Simulation summary

BEEF-vdW on rev-vdW-DF2 geometries run on clean Cu(111), ordered monolayer of the phosphonic acid C4H11O3P (R-PO(OH)2 → RPO3* + H2, R = butyl) (remark: not checked against measurements; a small difference, which magnifies errors; at one density or more, includes a rearrangement of the surface; at one density or more, without spin, though the layer may be magnetic) finished: reaction energy per added molecule (on going from 4.55 to 5.21 per nm², negative if favourable) = 3.3 eV